Simulation summary

Q: What does rev-vdW-DF2//r2SCAN+rVV10 give for the etch step *AlF2 + *O + HF(g) + HF(g) → *AlF2-F + *O-H + HF(g) (HF splitting its H-F bond over AlF2 and O, with a second HF as the proton's relay) on a-Al₂O₃ with F at an areal density of 7.2 × 10¹⁴ cm⁻² (initial bonded neighbors of the site's Al atom: F 1.65 Å, F 1.72 Å, O 1.79 Å, O 1.82 Å, 1.11 nm² slab cell) (remark: not checked against measurements; a better way to the gas may need less; a higher saddle may lie on the way; a lower path may exist; one patch of a glass that a learned potential made; one site of one small amorphous model; the barrier may be largely the molecule's release from another site; the surface is metastable, as it has a lower form)?
A: The ΔE_overall (maximum of later-state minus earlier-state energy, incl. desorption) is 1.42 eV.

Q: What does RPBE//r2SCAN+rVV10 give for the reaction NH3(g) → N(surface) + 3/2 H2(g) on N-adsorbed Ru(101̄0) (θ = 1.1 N/nm², initially adsorbate-free surface) (A = 0.92 nm² per surface cell) (remark: r2SCAN+rVV10 missed its lab check; r2SCAN+rVV10's magnetism here may be an artefact)?
A: The average ΔE of reaction over the coverage range from zero to the present coverage is 0.51 eV.

Task: estimate the HSE06 hybrid DFT result for W on In's site in InGaZnO4 (P2/m) (Ga and Zn ordered in rows, charge +2, spin 1/2, on the In site with 6 O at a mean 2.19 Å, about Ci symmetry) (remark: sensitive to the k-mesh).
Answer: net unpaired spin on all gallium atoms combined 0.01 electrons, net unpaired spin on all indium atoms combined 0.03 electrons, net unpaired spin on all oxygen atoms combined 0.19 electrons, net unpaired spin on all tungsten atoms combined 0.76 electrons and net unpaired spin on all zinc atoms combined 0.00 electrons

Q: What does r2SCAN+rVV10 give for a neutral As atom on N's site in H-covered AlN(0001) (H on three top atoms in four, 1.00 nm² cell) (remark: includes a rearrangement of the surface)?
A: The change in the cell's outward dipole (with As in the second atomic layer, from the slab with As in the sixth atomic layer) is 0.16 e Å and the change in the cell's outward dipole (with As in the fourth atomic layer, from the slab with As in the sixth atomic layer) is -0.05 e Å.

Task: estimate the GGA-PBEsol result for the band of the bend of SiH bonded to three Si (4 modes per cell) at the reacting site after the step SiHCl3(g) → SiHCl2* + Cl* (at two bonded surface atoms (bare Ge and bare Ge)) on otherwise hydrogen-covered silicon (110) face (A_cell = 1.3 nm²) (remark: not checked against measurements; the product may have lower forms).
Answer: IR intensity per cell with the field normal to the surface 0.7 km/mol

Task: estimate the CCSD(T)//ωB97X-D3(BJ) result for the gas-phase ion-pair formation e⁻ + PMe2(NEt2) → PMe(NEt2)⁺ + CH3⁻ + e⁻ (remark: not checked against measurements).
Answer: 0 K thermochemical limit for the reaction 8.87 eV

Task: estimate the one-shot HSE06 on r2SCAN+rVV10 orbitals and geometries result for a slab model of the orthorhombic Pca21 Hf₀.₅Zr₀.₅O₂ (011) surface (free-standing, 8 cation layers) (1 O²⁻ per 75 Å² in excess on the positive surface with an equal deficit on the negative surface, 1×2 cell, Hf and Zr occupying alternate planes, polar along c) (remark: not checked against measurements; the bare film is only metastable).
Answer: E(film with charges on its faces) − E(bare film), per charge pair -1.061 eV and shift in bulk-based ionization potential from the bare-slab value (averaged over both surfaces) 0.20 eV

Q: What does r2SCAN on r2SCAN+rVV10 geometries give for an O atom (in C5H14OSbSeSi; bonded to C and Sb; accepting an H bond from O) of the adsorbed product of the step O-Sb(OEt)2* + Se(SiMe3)2 → O-Sb(OEt)(Se(SiMe3))* + SiMe3(OEt) (earlier: Sb(OEt)3 binds at O-H and loses OEt as EtOH) on α-cristobalite SiO2(101) with 4.9 single silanols per nm² (coverage 0.61 per nm²) (remark: the product may have lower forms)?
A: The atoms-in-molecules (AIM) charge on O in the ground state is -1.18 e.

Q: What does LAK on r2SCAN geometries give for an In atom (bonded to 5 O and 1 H; to 5 O without the defect; 2.02 Å from the defect) at interstitial H (charge -1; as H on metal; nearest metals In at 1.9 Å, In at 2.0 Å, In at 2.7 Å, In at 2.9 Å and In at 3.5 Å) in a-InGaZnO (In:Ga:Zn = 4:1:1) (remark: such values missed their lab check, which had only other elements; a learned potential made the glass; usually not the lowest form at this charge)?
A: The ¹¹⁵In NQCC (C_Q) is -137 MHz.

Task: estimate the TASK on r2SCAN geometries result for InGaZnO4 (R3m) with Se on 11.1% of the Ga sites (1.4×10²¹ cm⁻³) (crystal with Ga and Zn in separate layers, periodic array of neutral dopants, at the undoped r2SCAN lattice, site symmetry m, no spin-orbit coupling) (remark: not checked against measurements; another form is close in energy, and other methods may prefer it).
Answer: calculated ⟨E⟩ − Ev of the majority-spin impurity band in the bandgap 0.91 eV, calculated minimum energy E_min of the impurity-derived majority-spin gap states (vs. VBM) 0.86 eV, calculated upper limit of the majority-spin band of impurity gap states above the valence-band maximum (VBM) 0.94 eV, occupation of the spin-up (majority) impurity band in the bandgap 100 %, percentage selenium character of the dopant-induced in-gap band in the majority spin channel 44 % and total projected weight on Se's neighbors of the in-gap impurity states in the majority spin channel 37 %

Task: estimate the ωB97M-V/SMD//B3LYP-D4 result for the reaction of the F⁻ anion with the silicon nitride model compound SiF₃-NH₂ to break the Si–N bond under aqueous conditions (1 M etchant, 3 more waters treated explicitly, associative channel) (remark: this method missed its lab check; the change with temperature is unreliable; ωB97M-V's Si-N barriers are far below those from measured etch rates).
Answer: largest free energy barrier at 80 °C measured from the reactants or any preceding minimum 39.2 kJ mol⁻¹ and log10 of the Eyring rate constant per bond (s⁻¹) at 80 °C and 1 M etchant 7.1

Task: estimate the DD-PBE0 on r2SCAN+rVV10 geometries result for rock-salt SrO with 4 Ba for Sr in 16 formula units (one quasi-random cell, stress-free, space group P1) (remark: not checked against measurements).
Answer: calculated electronic band gap 4.70 eV

Q: What does G0W0@ωB97X-D3(BJ)//ωB97X-D3(BJ) give for gaseous SiH3(CF3) (name: (trifluoromethyl)silane) (remark: not checked against measurements)?
A: The ionisation energy of occupied level 8, counted from the highest, degenerate levels grouped is 20.5 eV, the ionisation energy of occupied level 9, counted from the highest, degenerate levels grouped is 23.5 eV, the ionisation energy of occupied level 10, counted from the highest, degenerate levels grouped is 38.0 eV and the ionisation energy of occupied level 11, counted from the highest, degenerate levels grouped is 40.6 eV.

Task: estimate the r2SCAN meta-GGA result for Mg+Hf co-substituted AlN in the zinc blende structure (cation site fractions: Mg 25%, Hf 25%) (zero external stress, random alloy modelled by one Al₂₄Mg₁₂Hf₁₂N₄₈ SQS) (remark: not checked against measurements).
Answer: ΔE vs. wurtzite (B4) 168.6 meV per formula unit

Q: What does HSEsol give for Mg on Al's site next to Ti on Al's site in wurtzite AlN (P63mc) (in its lowest form at each charge) (remark: not checked against measurements)?
A: The relaxation volume ΔV_rel of the 0 charge state is 6.8 Å^3, the formation energy sensitivity to equibiaxial tensile strain in the (001) plane for the defect with charge 0, ∂E_form/∂ε is -190 meV/% and the strain derivative of the defect formation energy under uniaxial tension along [100], charge state 0 is -67 meV/%.

Task: estimate the r2SCAN meta-GGA result for interstitial O near the interface of SiO₂ on Si₀.₇₅Ge₀.₂₅(110) strained to Si (9.2 Å into the Si0.75Ge0.25 from interface 2, bonded to 2 Si at charge 0) (remark: one site in one model; shallow levels aren't counted).
Answer: charge state with the lowest formation energy at every Fermi level in the Si₀.₇₅Ge₀.₂₅ gap 0.00 e